Calculated properties

Formula & Space group & Functional & Result \\
\hline
orthorhombic Fe4Ni3 & Immm, #71 & PBEsol & longest distance from Ni to its first shell of neighbours 2.549 Å \\
IrCoAl2 & P21 & HSE06 & largest spin moment on one atom 1.959 μB \\
orthorhombic B3NP2 & Imm2, #44 & GW (G0W0@PBE) & theoretical band gap 1.53 eV \\
trigonal W3ReS7Te & P3m1, #156 & PBEsol & density of states within about 0.4 eV of the Fermi level 0.162 states/eV per atom \\